Calculated properties

Formula, Symmetry, Functional, Frequency of the lowest Γ-point optical mode (negative values denote imaginary frequencies) [cm⁻¹]
rhombohedral SnPbS2, "R-3m, rhombohedral", DFT-PBE, -38.93
orthorhombic In4PAs2Sb, "Amm2, orthorhombic", GFN1-xTB (tight binding), -40.06